First-principles data

[DFT (r2SCAN)] NiPt₃Ti₄Ge₄ in R3m: lattice constant a = 4.152 Å, lattice constant c = 40.72 Å
[PET-MAD-S 1.6 (machine-learned potential)] Mo3ReS4Se4 in P3m1, Te substituting for Se (site 3 of 4), 1 in 12 (remark: doubtful: it includes the strain energy of another functional's geometry): substitution energy = 0.82 eV